[r2SCAN+rVV10, against HSE06's band edges] InAl2AsP2 [Cmc21], Si on P's site: acceptor charge transition level referenced to the VBM = 0.26 eV, deepest defect level measured from the nearest band edge = 0.26 eV, E_peak of the acceptor emission = 1.87 eV, classical capture barrier = 5.40 eV
[r2SCAN, against HSE06's band edges] triclinic Cs8 Ge1 S16 Zn11 [P1, triclinic], Li dopant on a Zn site (Li(Zn)): acceptor charge transition level referenced to the VBM = 1.24 eV, deepest defect level measured from the nearest band edge = 1.24 eV
[r2SCAN, against HSE06's band edges] tetragonal Ag2 Ge1 Mg1 S4 [I-4, tetragonal], P dopant on a S site (P(S)): acceptor charge transition level referenced to the VBM = 1.34 eV, classical capture barrier = 1.42 eV, E_peak of the acceptor emission = 1.12 eV
[a hydrogen-like model (on r2SCAN+rVV10's band mass)] orthorhombic Be1 Te4 Zn3 [Pmn21, orthorhombic], N dopant on a Te site (N(Te)) (remark: a hydrogen-like estimate): acceptor charge transition level referenced to the VBM = 0.06 eV, deepest defect level measured from the nearest band edge = 0.06 eV